Calculated properties

Calculations on interstitial Cr in TaN (P-62m) with RPBE on r²SCAN geometries (remark: not checked against measurements; may not be converged with the cell's size) yield an E_sol(Cr) vs. bulk Cr of 7.34 eV.
With HSE06-D3(BJ)//r²SCAN+rVV10, we obtain for the etch step (*Si)2(*SiI)SiI → the surface without it + SiI2(g) (SiI2 leaving, with its neighbour's I) on dimer-reconstructed Si(100)-(2×1) surface with each dimer atom capped by one I (1.18 nm² surface cell) (remark: r2SCAN+rVV10 missed its lab check on barriers; a ligand bridges two atoms, which the equation doesn't show; for the first to leave a perfect terrace; includes the strain of a crowded layer; the saddle may be that of another motion) an overall activation energy with desorption included, taken as the largest climb from any state to a later one of 5.67 eV.
Calculations on the reaction NO* → N* + O* on Al/Cu-terminated η2-CuAl(001) (axes b < c < a) with rev-vdW-DF2 (remark: not checked against measurements) yield a reaction energy for separately adsorbed reactants and products of -2.46 eV.
With r²SCAN+rVV10, we obtain for the reaction Ge-S + HBr → Ge-Br + H-S of one molecule with one Ge-S bond in GeS2 (amorphous) (for one 2.21 Å bond taken as typical, leaving S linking 2 Ge at 98°, attacked Ge 4-fold coordinated by S, before uptake of the gas molecule) (remark: a learned potential made the glass) a QTAIM charge of the attacked Ge center of 1.34 e and a q_Bader(leaving S) of -0.70 e.
With LAK on r²SCAN geometries, we obtain for an In atom (bonded to 6 O; 3.30 Å from the defect) at interstitial H (charge +1; as a hydroxyl; nearest metals Zn at 2.3 Å, Zn at 2.5 Å, Zn at 2.8 Å, Ga at 3.1 Å and Zn at 3.1 Å) in amorphous oxide with a metal composition of In:Ga:Zn = 3:1:2 (remark: such values missed their lab check, which had only other elements; a learned potential made the glass; the sign means little, as η is near 1) a C_Q(¹¹⁵In) of 62 MHz.
Calculations on the removal of one surface atom as SiH3(g) on 4H polytype SiC(11-20), adsorbed H coverage 18.6 nm⁻² on the initially clean surface (1.07 nm² surface cell) with r²SCAN+rVV10 (remark: not checked against measurements; a rebuilt layer, which a real surface needn't reach; an upper bound) yield an energy required for removal at the least strongly held site found, any ligands being taken from the surface of 3.00 eV.
With HSE06 on r²SCAN geometries, we obtain for an O atom (neighbours Ga at 1.83 Å (which has 4 O), Ga at 1.84 Å (4 O), Zn at 1.94 Å (4 O); 2.25 Å from the defect) at an O vacancy (charge 0; the missing O was bonded to 2 Ga and 1 Zn; nearest metals Ga at 1.4 Å, Ga at 1.7 Å, Zn at 2.3 Å, Ga at 3.1 Å and Ga at 3.1 Å) in amorphous ternary oxide containing gallium and zinc in a mole ratio of 2 to 1 (remark: such values missed their lab check; a learned potential made the glass) a C_Q(¹⁷O) of 5.84 MHz and an electric field gradient asymmetry parameter of 0.49.
With HSE06 on r²SCAN+rVV10 geometries, we obtain for Ga/Gd co-doped rocksalt AlN with 4.17% Ga and 4.17% Gd on the cation sites (zero pressure, one Al44Ga2Gd2N48 SQS) (remark: not checked against measurements; 4f levels left out) a valence-band maximum relative to that of the wurtzite phase, aligned at the anions of 0.80 eV and a ΔE_c relative to wurtzite (anion-aligned) of 0.56 eV.
With DD-r²SCAN, we obtain for a vacancy of W in 2H-WSe2 (P63/mmc) (net spin 2 μB at charge 0 and 3 μB at charge -1, in a metastable form at charge 0) (remark: the spin is unsure) a mass-weighted atomic displacement between the relaxed 0 and -1 charge states of 3.35 amu^½ Å and a maximum atomic displacement between charge states 0 and -1 of 0.12 Å.
Calculations on a Sr-on-Ba substitution in tetragonal barium metatitanate with DD-RSH-CAM (remark: the perfect host is probably unstable at 0 K; this charge state isn't settled) yield a Sr–O nearest-neighbour bond length for charge +2 of 2.51 Å and a Sr dopant offset from the lattice site at q = +2 of 0.18 Å.
Calculations on the reaction WCl5(gas) + 5/2 HCHO(gas) ⟶ W(solid) + 5/2 CO(gas) + 5 HCl(gas) with optB88-vdW//rev-vdW-DF2 (remark: this method missed its lab check, putting depositions too far uphill) yield a ZPE-uncorrected reaction energy (electronic energies only) of 1.99 eV, a free energy of reaction, ΔG_r, at 200 °C and a partial pressure of 1 bar for each gas of -0.93 eV, a free energy of reaction, ΔG_r, at 300 °C and a partial pressure of 1 bar for each gas of -1.44 eV and a free energy of reaction, ΔG_r, at 400 °C and a partial pressure of 1 bar for each gas of -1.97 eV.
Calculations on CdS (P63mc) (wurtzite structure, in shear on (10-10) along [-12-10], other stresses relaxed) with RPBE yield a shear force per unit deformed area at 21% shear strain of 2.79 GPa, a shear force per unit deformed area at 24.5% shear strain of 2.99 GPa, a shear force per unit deformed area at 28% shear strain of 3.10 GPa, a shear force per unit deformed area at 29.8% shear strain of 3.11 GPa, a shear force per unit deformed area at 31.5% shear strain of 3.10 GPa and a shear force per unit deformed area at 35% shear strain of 2.96 GPa.
Calculations on a neutral S atom on C's site in H-covered diamond(110) (1.07 nm² cell) with r²SCAN+rVV10 (remark: this method missed its lab check; a carrier lies partly on the slab's underside; includes a rearrangement of the surface; its electronic state is in doubt; the reference's carrier lies at the surface, so it depends on that one's depth) yield a segregation energy from the fifth atomic layer to the top atomic layer, with that site's H gone to the gas as ½ H2 (negative if favourable) of -6.19 eV.
Calculations on an O atom (bonded to 1 Ga and 3 Zn; to 1 Ga and 2 Zn without the defect; 3.72 Å from the defect) at interstitial H (charge -1; as a hydroxyl; nearest metals Zn at 2.4 Å, Zn at 2.5 Å, Zn at 2.6 Å, Zn at 2.6 Å and Zn at 2.8 Å) in amorphous Ga-Zn oxide (Ga:Zn = 1:5) with DFT-r2SCAN (remark: such values missed their lab check; a learned potential made the glass; it may ionize in a larger cell; metals trap two of the electrons, and in HSE06 such forms are almost never as stable as charge +1; includes a lasting rearrangement of the glass) yield a C_Q(¹⁷O) of 2.92 MHz and an electric field gradient asymmetry parameter of 0.62.
With DFT-PBEsol, we obtain for W_Si–V_Si defect complex in tetragonal tungsten silicide (WSi2) (I4/mmm) (remark: the same calculation in r2SCAN missed its lab check on diffusion in compounds; may not be converged with the cell's size) an activation energy for diffusion in the basal plane (formation + migration), stoichiometric crystal at 300 °C of 6.35 eV.
Calculations on an N atom (bonded to 1 H at 1.02 Å and 3 Si at 1.87 to 1.94 Å; bonded to the added H; 1.0 Å into the 4H-SiC from the interface at the C face (000-1) of 4H-SiC) at interstitial H (charge +1; at the interface at the C face (000-1) of 4H-SiC) in a stack of nitrided SiO2/4H-SiC (polar faces) with r²SCAN ΔSCF on HSE06 geometries (remark: atoms' shifts narrowly missed their lab check; one small model of the interface) yield a N 1s XPS peak position in binding energy (4H-SiC VBM at zero, calibrated to one measured peak) of 399.12 eV.
With LDA on r²SCAN+rVV10 geometries, we obtain for a shorted metal-ferroelectric-metal structure of Pca2_1 Hf0.5Zr0.5O2(001) with Ni(110) as top and bottom electrodes (8-cation-layer film, cation-ordered, fcc Ni electrodes strained to the film's lattice, monodomain, sharp interfaces, polarization referenced to the cubic fluorite phase) (remark: not checked against measurements) an out-of-plane electric field E_film (negative if opposed to the polarization P) of 5.0 MV/cm.
With DFT-r2SCAN, we obtain for an O atom (bonded to 2 In and 1 Ga; to 3 In and 1 Ga without the defect; 3.57 Å from the defect) at interstitial H (charge +1; as a hydroxyl; nearest metals Ga at 2.3 Å, In at 2.5 Å, Zn at 2.5 Å, In at 2.8 Å and In at 3.4 Å) in amorphous InGaZnO4 (remark: such values missed their lab check; a learned potential made the glass; includes a lasting rearrangement of the glass) a C_Q(¹⁷O) of 3.47 MHz and an electric field gradient asymmetry parameter of 0.74.
Calculations on Al(iPr-amd)(CH3)2 adsorbed on Co(0001) (iPr-amd: N,N'-diisopropylacetamidinate) with rev-vdW-DF2 (remark: this method missed its lab check; some starts fell apart, so it may be short-lived) yield an E_ads (negative if bound) of -1.09 eV and a formation energy relative to Al(s), CH4(g), NH3(g) and H2(g) of 5.59 eV.
With rev-vdW-DF2, we obtain for the band of the rock of CH3 bonded to Si (mixed with the antisymmetric Si-C stretch of CH3 bonded to Si; the 3rd highest in wavenumber of 3 such; 2 modes per cell) at the reacting site after the step SiMe3(NMe2) → SiMe3* + NMe2* on clean Ag(111) (cell area 1.2 nm²) (remark: not checked against measurements; the product may have lower forms) an infrared intensity I_⊥ (per cell, field perpendicular to the surface plane) of 0.1 km/mol.
With LAK on r²SCAN geometries, we obtain for an O atom (bonded to 2 In and 1 Ga; 3.53 Å from the defect) at interstitial H (charge -1; as H on metal; nearest metals In at 1.8 Å, In at 2.0 Å, Ga at 3.1 Å, Ga at 3.5 Å and Ga at 3.7 Å) in amorphous ternary oxide containing indium and gallium in a mole ratio of 1 to 1 (remark: such values missed their lab check; a learned potential made the glass; usually not the lowest form at this charge) a C_Q(¹⁷O) of 5.72 MHz.
Calculations on an O atom (bonded to 2 Ga and 2 Zn; 2.75 Å from the defect) at an O vacancy holding one H (charge -1; as H on metal; the missing O was bonded to 1 In, 2 Ga and 1 Zn; nearest metals Zn at 2.1 Å, In at 2.2 Å, Ga at 2.2 Å, Ga at 2.8 Å and Zn at 3.1 Å) in amorphous oxide with a metal composition of In:Ga:Zn = 1:4:1 with DFT-r2SCAN (remark: not checked against measurements; a learned potential made the glass; it may ionize in a larger cell; metals trap two of the electrons, and in HSE06 such forms are almost never as stable as charge +1; without the cell's charged background, about 0.2 eV higher per unit of positive charge; with the core hole its sign may differ) yield an initial-state ΔBE(O 1s) vs. the O mean in the defect-free film of -0.66 eV and an initial-state O 1s core-level binding energy shift relative to the same atom in the defect-free structure of -0.26 eV.
With r²SCAN+rVV10, we obtain for one N2 molecule in amorphous Ga2O3 (at one cell's bottleneck, centred 1.81 Å from the nearest atom of the undisturbed glass, closest contact N to O 2.26 Å, at the transition state) (remark: a learned potential made the glass; bonds of the glass change; for the intact gas, which may also react with the glass; the barrier is only a lower bound for its path) a total Bader charge of the molecule of -0.16 e, an internuclear distance of the molecule's bond of 1.118 Å, a maximum atomic displacement of the glass of 0.78 Å and a deformation energy of the glass of 2.02 eV.
With r²SCAN+rVV10//rev-vdW-DF2, we obtain for the dissociation step *IrH(PF3)4 → *IrH(PF3)3 + *PF3 on O/Ir(111) with 5.0 O atoms per nm² already on the surface (surface cell area 1.61 nm²) (remark: the same calculation in rev-vdW-DF2 missed its lab check on clean surfaces' barriers; any barrier to entering the layer is left out; the saddle is mainly another motion than the bond's breaking) an apparent activation barrier, referenced to the gas-phase reactant of -0.45 eV.
Calculations on F on O's site next to F on O's site in theta-Al2O3 (C2/m) (in its lowest form at each charge) with DFT-r2SCAN (remark: the supercell may bias an open shell's anisotropy; not checked against measurements) yield a slope of defect formation energy vs. (001) biaxial tensile strain, charge state -1, Fermi level at VBM of -52 meV/% and a dE_f/dε (uniaxial stress ∥ [100], tensile ε > 0, q = -1, E_F = E_VBM) of -30 meV/%.
Calculations on a Ti atom (bonded to 3 N at 2.07 to 2.11 Å and 1 O at 2.15 Å; 4.1 Å from the defect's centre; in the electrode's outer plane that the polarization points away from) at F on O's site (1.4 Å outside the electrode's outer plane that the polarization points away from) in a stack of orthorhombic Hf0.5Zr0.5O2 between TiN(111) electrodes with DFT-r2SCAN (remark: one small model of the interface; atoms move off their sites; the stack's own moments are left out) yield a q_Bader(Ti) in the ground state of 1.36 e.
Calculations on the gas-phase ligand exchange Nb((CH3)3CN)(N(CH3)2)3 + SiH2I2 → Nb((CH3)3CN)(N(CH3)2)2I + SiH2IN(CH3)2 with transition-state theory with Eckart tunneling on PW6B95-D3(BJ)//ωB97X-D3(BJ) (remark: not checked against measurements; overstated, as the saddle lies below the reactants) yield a decadic logarithm of the reaction rate constant in cm³ per molecule per second at 100 °C in the high-pressure limit of -11.0, a decadic logarithm of the reaction rate constant in cm³ per molecule per second at 200 °C in the high-pressure limit of -12.3, a decadic logarithm of the reaction rate constant in cm³ per molecule per second at 300 °C in the high-pressure limit of -13.1 and a decadic logarithm of the reaction rate constant in cm³ per molecule per second at 400 °C in the high-pressure limit of -13.7.
Calculations on an ordered monolayer of the phosphonic acid C11H23O3P (R-PO(OH)2 → RPO3H* + ½ H2, R = undec-10-enyl) on pristine (100) face of TiN (areal density 3.74 nm⁻², 1-molecule supercell) with rev-vdW-DF2 (remark: this kind of calculation missed its lab check; such tilts were far too large) yield a polar angle of the tail axis measured from the substrate normal of 50 degrees.
With r²SCAN ΔSCF on r²SCAN+rVV10 geometries, we obtain for a surface O atom (bonded to 2 Si, and to Hf of the adsorbate; 0.5 Å below the adsorbate-free surface's top heavy atom) beside intact adsorbed Hf(NEtMe)4 on amorphous SiO2 with 4.1 F per nm² (coverage 0.69 per nm²) (remark: its lab check passed, but had no case like this; one small patch, and a learned potential made the glass; the surface is metastable, as it has a lower form) an O 1s binding energy (referenced to the vacuum level of the adsorbate-free surface, calibrated to one measured line) of 538.09 eV, an oxygen 1s core-electron binding energy shift (ΔCEBE) from the same level in the substrate of -0.72 eV, an O 1s initial-state shift vs. the substrate line of -0.17 eV and a final-state contribution to the O 1s core-level shift relative to the substrate peak of -0.55 eV.
Calculations on an O atom (bonded to 1 Ga and 2 Zn at 1.80 to 1.92 Å) in amorphous oxide with a metal composition of In:Ga:Zn = 2:1:3 (defect-free, melt-quenched sample 7) with r²SCAN with semicore states (remark: such values missed their lab check; a learned potential made the glass) yield a C_Q(¹⁷O) of 5.19 MHz.
With optB88-vdW//rev-vdW-DF2, we obtain for the reaction Co(iPr-dad)2* → Co(CH3CH(CH3)NCHCNCH(CH3)CH3)(iPr-dad)* + H* on Co/Si-terminated CoSi(100) precovered with 10.2 H per nm² (1.56 nm² cell, iPr-dad: 1,4-diisopropyl-1,4-diazabutadiene) (remark: the same calculation in rev-vdW-DF2 missed its lab check on clean surfaces' barriers) an activation energy from the adsorbed reactant of 1.71 eV.
Calculations on near-interfacial oxygen vacancy in the HfO2/GaAs(110) system (3.2 Å into amorphous HfO2 from interface 1, the upper GaAs(110) face against HfO2, site bonded to 4 Hf) with DFT-HSE06 (remark: one site in one model) yield a net magnetic moment (spin only) in charge state +1 of 1 μB, a minimum Hf–Hf distance across the vacancy (q = +1) of 3.53 Å and a Hirshfeld spin moment of the Hf atom carrying the most spin, charge state +1 of 0.26 μB.